Simulation summary

the reaction Ti(HCl)CpNCl* → TiCpNCl* + HCl* on N/Ti-terminated TiN(100) was studied in RPBE//rev-vdW-DF2 (remark: no saddle was found on the path; a reactant or product has no intact minimum), where its ΔE_max of the proposed path vs. adsorbed reactant equals 0.16 eV. An O atom (bonded to 2 In and 2 Ga; 2.32 Å from the defect) at an O vacancy (charge +2; the missing O was bonded to 3 In; nearest metals In at 2.3 Å, In at 2.6 Å, Ga at 2.9 Å, In at 3.3 Å and Ga at 3.4 Å) in a-InGaO (In:Ga = 2:1) was studied in DFT-r2SCAN (remark: such values missed their lab check; a learned potential made the glass), where its ¹⁷O quadrupole coupling constant (C_Q) equals 3.02 MHz and its quadrupolar asymmetry parameter η_Q equals 0.17.